| Crystal | Symmetry | System | Method | Result |
|---|---|---|---|---|
| TiPtO$_4$ | Cmmm | - | r2SCAN+U | energy of formation -2.0 eV/atom |
| Sn$_2$Ca$_6$Sr$_3$GeS$_{12}$ | P3m1 | wavelength: 580, thickness: 500, diameter: 5, bias: 0, gap: HSE06, bands: semilocal | HSE06, with r2SCAN's spin-orbit correction | computed band gap in the photodiode 1.32 eV |
| BaPbTi2O6 | P3m1 | - | r2SCANh | volume 13 Å³/atom |
| Ga$_2$Sc$_2$Sr$_3$BaO$_{10}$ | Ama2 | - | r2SCAN meta-GGA | density 4.73 g/cm³; energy above competing phases 25 meV/atom; cohesive energy 5.80 eV/atom |
| MnTiO3 | Pnma | (100) surface | r2SCAN+U | surface energy 1.3 J/m2 |
| AlSiAsO$_5$ | C2/m | - | r2SCAN meta-GGA | net moment 0.0 μB/atom |
| BeLiNaF$_4$ | Pnma | (010)-oriented surface | r2SCAN meta-GGA | ionization energy 7.1 eV |
| Rh$_3$NiSi$_8$ | Pm-3m | - | r2SCAN meta-GGA | net moment 0.0 μB/atom |
| GaRhO3 | P63/mmc | - | r2SCAN meta-GGA | shear modulus 106 GPa; Young's modulus 275 GPa |
| CeBa$_6$O$_8$ | Fm-3m | temperature: 300, mass of: Ba, mass: 226.0 | Boltzmann equation in r2SCAN, with Ba's mass set to 226 | share of the lattice thermal conductivity that is tunnelling between modes at 300 K by the Boltzmann equation in r2SCAN, with one element's mass changed 19.71 %; share of the heat-carrying phonons' scattering that is by four-phonon collisions at 300 K by the Boltzmann equation in r2SCAN, with one element's mass changed 17.3 %; free path beyond which half of the heat is carried at 300 K by the Boltzmann equation in r2SCAN, with one element's mass changed 6.6 nm; lattice thermal conductivity along a at 300 K by the Boltzmann equation in r2SCAN, with one element's mass changed 1.56 W/(m K); lattice thermal conductivity along b at 300 K by the Boltzmann equation in r2SCAN, with one element's mass changed 1.56 W/(m K); lattice thermal conductivity along c at 300 K by the Boltzmann equation in r2SCAN, with one element's mass changed 1.56 W/(m K) |
| BiDy$_2$PrCs$_4$S$_8$ | C2/m | (11-1)-oriented surface | r2SCAN meta-GGA | surface energy 0.3 J/m2 |
| Sb4Te2Se | P-3m1 | - | r2SCAN+rVV10 | net moment 0.0 μB/atom |
| CaSiAs$_2$ | Pna2$_1$ | - | r2SCAN, of the electrons alone, at long wavelengths | birefringence 0.335; refractive index 3.066 |
| PbGeSe2 | R3m | - | r2SCAN+rVV10 | energy of formation -0.4 eV/atom |
| GaLa$_2$Ge$_2$ | C2/m | (112)-oriented surface | r2SCAN meta-GGA | work function 3.6 eV |
| Au$_3$CuRb$_3$ | Cmcm | - | r2SCAN+rVV10 | density 7.37 g/cm³; energy above competing phases 101 meV/atom; cohesive energy 2.69 eV/atom; states at Fermi level 0.25 per eV per atom |